Calculated properties

Crystal; Space group; Functional; Cell volume per atom [Å³/atom]
intermetallic Hf2AuAl3; R-3m; LDA; 16.6